Computed values

ordered Hf0.5Zr0.5O2 (P-1), Rh-for-Hf substitution (RhHf), chemically ordered alloy; r²SCAN (remark: the spin is unsure); μ_Rh in the PAW sphere at defect charge state q = +2: 1.41 μB; μ_Rh in the PAW sphere at defect charge state q = +1: 1.14 μB; μ_Rh in the PAW sphere at defect charge state q = 0: 0.72 μB